Simulation summary

YbPdIr [Imma]
functional: HSE06
remark: doubtful: it includes the strain energy of another functional's geometry
energy relative to the composition-weighted average of YbIr2 and YbPd2 in their Fd-3m forms: 38.42 meV/atom